* La₃Ni₂IrZn₃ (space group #174): optB88-vdW (remark: doubtful: it includes the strain energy of another functional's geometry) mixing enthalpy with respect to P6̄2m LaIrZn and P6̄2m LaNiZn -10.96 meV per atom